First-principles data

formula	symmetry	theory	energy of mixing from RbLiCdS2 and RbLiZnS2 in the I-4m2 structure [meV/atom]
Cd₂ZnLi₃Rb₃S₆	F222	HSE06 hybrid DFT	-1.945